First-principles data

Within HSE06@PBE, a 2D slab of ZrPtS2Se2 (+1.6% in-plane biaxial strain) (remark: doubtful) is found to have an E_vac − E_VBM of 6.4 eV.